{"compound": "Ca3Pd20Si6", "space_group": "Fm-3m", "method": "r²SCAN", "mean Bader basin volume (Ca) [Å³]": 12.4, "mean Bader basin volume (Pd) [Å³]": 18.0, "mean Bader basin volume (Si) [Å³]": 9.9}
{"compound": "BaBe2Cl8Sn", "space_group": "R-3", "method": "r²SCAN+rVV10", "mean Bader basin volume (Ba) [Å³]": 27.4, "mean Bader basin volume (Be) [Å³]": 1.8, "mean Bader basin volume (Sn) [Å³]": 22.1, "mean Bader basin volume (Cl) [Å³]": 29.0}
{"compound": "AgAlIn2", "space_group": "R3m", "method": "r²SCAN", "mean Bader basin volume (Ag) [Å³]": 23.0, "mean Bader basin volume (In) [Å³]": 23.9, "mean Bader basin volume (Al) [Å³]": 14.3}
{"compound": "As4BrO6Tl", "space_group": "P6/mmm", "method": "r²SCAN+rVV10", "mean Bader basin volume (Tl) [Å³]": 28.9, "mean Bader basin volume (As) [Å³]": 15.6, "mean Bader basin volume (O) [Å³]": 14.6, "mean Bader basin volume (Br) [Å³]": 35.6}